DFT results

Within PBEsol on r2SCAN+rVV10 geometries, a freestanding Ga2O3 membrane with (100) faces and 6 cation layers, taken from the β polymorph (C2/m) (indexed on a 12.2 × 3.0 × 5.8 Å cell, 2×1 cell, bare, 2 Zn for Ga and 1 O vacancy per 35 Å² cell, dopants in the outermost cation layer) (remark: not checked against measurements) is found to have a solution energy (taking up wurtzite ZnO and giving off β-Ga2O3) of 0.393 eV per Zn and a change on doping in the vacuum-level step (face near the dopants minus far face) of -0.28 eV.